hybrid DFT (HSE06) run on half-Heusler titanium cobalt antimonide finished: calculated VBM–CBM gap = 1.37 eV
DFT-LDA run on LiZn3 (space group P63/mmc), (0001) surface, 4.4 Å film (remark: doubtful: it includes the strain energy of another functional's geometry) finished: surface energy = 1.00 J/m2
DFT-LDA run on Mg₃NP (space group #62), neutral point defect P_N, relative to the pure elements, supercell of 40 atoms (remark: doubtful: it includes the strain energy of another functional's geometry) finished: energy of formation = 3.43 eV
DFT (r2SCAN) run on Zn5SeTe4 (space group R3m), (11-20) surface, 6.4 Å film finished: E_vac − E_CBM = 3.55 eV
hybrid DFT (HSE06) run on lanthanum yttriate (space group #164), (11-20) slab, 7.5 Å thick film finished: calculated VBM–CBM gap = 3.86 eV
BLYP run on ClI₂Na₃ (space group #164), (11-20) slab, 6.6 Å thick film finished: calculated smallest valence-to-conduction band gap at the same k-point = 3.161 eV
PBE+D3(BJ) run on Ga₄Se₃Te (space group #10), 2D sheet, 1 ML finished: formation energy per atom = -0.43 eV atom⁻¹
PW91 run on FeMo2 (space group P-3m1), (11-20) surface, 6.5 Å film (remark: doubtful: it includes the strain energy of another functional's geometry) finished: surface energy = 2.67 J/m2
DFT (PBEsol) run on GeO₈Si₂Zr (space group #10) finished: electron effective mass = 0.71 mₑ
DFT (PBE) run on InPbTe2, (110) film, about 13 Å thick ({100} on the underlying cubic axes), with Sn for the outermost Pb (remark: doubtful) finished: D(E) averaged from about 0.2 eV below to about 0.2 eV above E_F = 0.364 states/eV per atom
PBE+D4 run on rocksalt indium mononitride (remark: doubtful) finished: D(E) averaged from about 0.2 eV below to about 0.2 eV above E_F = 0.008 states/eV per atom
DFT (PBEsol) run on CuPt-ordered Ga2AsSb (space group R3m), (11-20) surface, 8.3 Å film finished: surface energy = 0.56 J/m2
DFT (r2SCAN) run on indium gallium phosphide (InGa₂P₃) (space group #186) finished: calculated smallest valence-to-conduction band gap at the same k-point = 1.291 eV
PET-OMat-S (machine-learned potential) run on Ce₂I₂Te (space group #166), 2D sheet, 1 ML (remark: doubtful: it includes the strain energy of another functional's geometry) finished: formation energy per atom = -1.41 eV atom⁻¹
DFT (r2SCAN) run on indium gallium arsenide (In₂GaAs₃) (space group #44) finished: a = 4.205 Å, unit-cell parameter b = 12.64 Å, lattice constant c = 5.976 Å
PBE+D3(BJ) run on ZrTiSe4 (space group P2/m), under +2.4% of biaxial strain in the (100) plane finished: a = 5.855 Å, unit-cell parameter b = 3.700 Å, lattice constant c = 6.415 Å
HSE06@PBE run on beta-indium(II) selenide, neutral point defect v_Se, 32-atom supercell finished: calculated electronic gap between occupied and empty levels = 0.769 eV
PBEsol+D3(BJ) run on BiSbSe₃, 2D sheet (remark: doubtful: it includes the strain energy of another functional's geometry) finished: formation energy per atom = -0.17 eV atom⁻¹
DFT (r2SCAN) run on lithium copper oxide (LiCu₃O₂) (space group #166) finished: calculated maximum gap around the Fermi energy = 1.499 eV, calculated electronic gap between occupied and empty levels = 1.499 eV
optB88-vdW run on calcium titanium manganese oxide (Ca₂Ti₂MnO₈) (space group #12), (110) slab, 5.2 Å thick film finished: largest local magnetic moment (spin contribution) = 2.655 Bohr magnetons
DFT (PBE) run on TaMo₃ intermetallic (space group #225) finished: formation energy per atom = -0.11 eV atom⁻¹
CHGNet 0.3.0 (machine-learned potential) run on As₂FeLi₂MnO₈ (space group #26) (remark: not the ground state) finished: V/N = 11.9 Å³/atom
DFT (PBEsol) run on tantalum niobium phosphide (TaNbP₂) (space group #44), (010) slab, 6.6 Å thick film finished: average nearest-neighbour interatomic distance = 2.440 Å, film thickness t from the outermost nuclear positions = 5.237 Å, shortest interatomic contact = 2.379 Å
DFT (PBEsol) run on Cs2NaCl3 (space group P-3m1), neutral Cl vacancy (3-fold site), 24-atom cell, from the pure elements finished: energy of formation = 4.33 eV